First-principles data

DFT (r2SCAN) gives TlCdPd2 in P4/mmm a volume of 18 Å³/atom.

optB86b-vdW predicts that TlCs3TeS in P21/m has a formation energy of -0.9 eV/atom.

DFT (r2SCAN) gives SnTi2O6 in P42/mnm a formation energy of -2.8 eV/atom.

DFT (r2SCAN) gives IrPd2Sb in Fm-3m a volume of 16 Å³/atom.

DFT-PBE predicts that ULaN2 in R-3m has a density of 10.46 g/cm³, an energy above competing phases of -47 meV/atom, a cohesive energy of 6.61 eV/atom and a states at Fermi level of 1.38 per eV per atom.

As measured, BaO (Fm-3m) has a band gap of 3.8 eV. hybrid DFT (HSE06) predicts that rock-salt baria has a computed band gap of 3.3 eV.

DFT (r2SCAN) gives Li2Co2P3O11 in P1 a computed least direct gap of 0.23 eV.

r2SCAN+U predicts that ZrFeBa2O6 in Fm-3m has a formation energy of -2.9 eV/atom.